DFT results

Sn$_3$CGe$_2$ in P3m1; r2SCAN meta-GGA; ΔE$_f$: 0.5 eV per atom
ordered Zr$_{0.5}$Ti$_{0.5}$O$_2$ (100) surface in C2/m, 12.1-Å-thick slab; DFT (PBEsol); mean nearest-neighbour distance: 1.911 Å; distance between the top and bottom atomic planes of the slab: 10.56 Å; min. internuclear distance: 1.798 Å
ScGe$_2$SbTe$_5$ in P3m1; r2SCAN+rVV10; lattice constant a: 4.204 Å; lattice parameter c: 17.09 Å
TiNiGeSi (100) surface in Pmn2$_1$, 7.6-Å-thick slab; DFT (PBEsol); electronic density of states near the Fermi level (within about 0.2 eV): 0.491 states/eV per atom
TiGeSb (100) surface in P4/nmm, 9.2-Å-thick slab; DFT (PBE) (remark: doubtful: it includes the strain energy of another functional's geometry); surface energy: 1.2 J m-2
rock-salt HfN in Fm-3m; PW91; electronic density of states near the Fermi level (within about 0.4 eV): 0.316 states/eV per atom
Si (001) surface in C2/m, 4.7 Å thick hydrogen-passivated film; DFT (PBE); surface energy γ relative to the bulk crystal and gas-phase H$_2$: -0.007 J m-2
In3GaTe2Se2 in C2, (100) surface, 8.2 Å film; r2SCAN meta-GGA; electron affinity (EA): 4.5 eV